Formula, Space group, Theory, Bulk modulus [GPa]
NaAu5, P6/mmm, r²SCAN, 101
LiTi3O4, Amm2, r²SCAN, 192
Ca3CdO4, Cmmm, r2SCAN+rVV10, 127
Fe4Co5Ge2, P-4m2, r²SCAN, 191